* Ga3BNP3 (Cm): DFT (r2SCAN) shear modulus (Hill average) 81.41 GPa, Young's modulus (Hill average) 199.5 GPa, Poisson's ratio (Hill average) 0.225, Vickers hardness (empirical estimate) 12.29 GPa, longitudinal speed of sound in a polycrystal 7.231 km/s, transverse speed of sound in a polycrystal 4.305 km/s
* Ca2C3 (Pnnm, #58): DFT (r2SCAN) volume 17 Å³/atom